Calculated properties

Crystal; Case; Theory; Remark; Binding energy (positive if bound) relative to interstitial F 7.2 Å into the 4H-SiC (Fermi level at mid-gap of 4H-SiC) [eV]; Binding energy (positive if bound) relative to interstitial F 7.2 Å into the 4H-SiC (Fermi level at the CBM of 4H-SiC) [eV]
regular C-C bond with added F in interface model 4 of SiO2 on the polar faces of 4H-SiC; 1.1 Å into the 4H-SiC from interface 1, the Si face, (0001), of 4H-SiC against SiO2; HSE06; "one site in one model; the passivant doesn't stay bonded at the defect; its depth differs with its charge; not checked against measurements"; 2.71; 2.71